DFT results

We ran r²SCAN on W3PtC2 [P-6m2] and found that its density is 17.54 g/cm³, its cohesive energy is 7.62 eV/atom and its states at Fermi level is 0.259 per eV per atom.

We ran r²SCAN on Mn4AlB5 [Pmmm] and found that its density is 5.72 g/cm³, its energy above competing phases is 111 meV/atom, its cohesive energy is 5.04 eV/atom and its states at Fermi level is 0.38 per eV per atom.

We ran r²SCAN+U on PrBi8Fe7(BO3)16 [R3] and found that its density is 5.86 g/cm³ and its energy above competing phases is 23 meV/atom.

We ran r²SCAN on La2CdO2Se2 [P42/nmc] and found that its density is 6.18 g/cm³, its energy above competing phases is -13 meV/atom and its cohesive energy is 5.47 eV/atom. Experimentally, it has a density of 6.256 g/cm³ (tetragonal, calculated from X-ray cell).

When Nb16Co16GaGe15 [P-42m] is calculated with GGA-PBEsol, the density is 8.28 g/cm³, the energy above competing phases is 11 meV/atom and the states at Fermi level is 0.31 per eV per atom.

We ran r²SCAN on Cu2NiSi [P-3m1] and found that its density is 7.37 g/cm³, its energy above competing phases is 185 meV/atom, its cohesive energy is 4.34 eV/atom and its states at Fermi level is 0.44 per eV per atom.

We ran GGA-PBEsol on CeNb2C3 [P-3m1] and found that its density is 8.02 g/cm³, its energy above competing phases is 32 meV/atom and its states at Fermi level is 0.49 per eV per atom.

We ran r²SCAN on Zr3C2As2 [P63/mmc] and found that its density is 6.50 g/cm³, its energy above competing phases is 242 meV/atom, its cohesive energy is 6.23 eV/atom and its states at Fermi level is 0.41 per eV per atom.

When ScMg2 [P-3m1] is calculated with r²SCAN, the density is 2.19 g/cm³, the energy above competing phases is 38 meV/atom, the cohesive energy is 2.48 eV/atom and the states at Fermi level is 0.69 per eV per atom.

When Gd16Si7O36(AsO4) [P1] is calculated with r²SCAN, the density is 6.80 g/cm³, the energy above competing phases is 25 meV/atom and the cohesive energy is 6.80 eV/atom.

When In7Te8Cl5 [P1] is calculated with r²SCAN+rVV10, the density is 4.96 g/cm³, the energy above competing phases is 90 meV/atom and the cohesive energy is 2.93 eV/atom.

When Co5Al4Si [P4/mmm] is calculated with r²SCAN, the density is 6.44 g/cm³, the energy above competing phases is 15 meV/atom, the cohesive energy is 4.78 eV/atom and the states at Fermi level is 0.31 per eV per atom.

When Pt2FeGa [I4/mmm] is calculated with r²SCAN, the density is 15.03 g/cm³, the energy above competing phases is 56 meV/atom, the cohesive energy is 5.18 eV/atom and the states at Fermi level is 0.32 per eV per atom.

We ran r²SCAN on CsRh3O6 [P-4] and found that its density is 5.94 g/cm³, its energy above competing phases is 29 meV/atom, its cohesive energy is 4.50 eV/atom and its states at Fermi level is 0.18 per eV per atom.

When Mg2SiS2O6F8 [C2/m] is calculated with r²SCAN+rVV10, the density is 2.79 g/cm³, the energy above competing phases is 87 meV/atom and the cohesive energy is 4.63 eV/atom.

When CuAl3PN5 [P21] is calculated with r²SCAN, the density is 4.01 g/cm³, the energy above competing phases is 55 meV/atom and the cohesive energy is 5.27 eV/atom.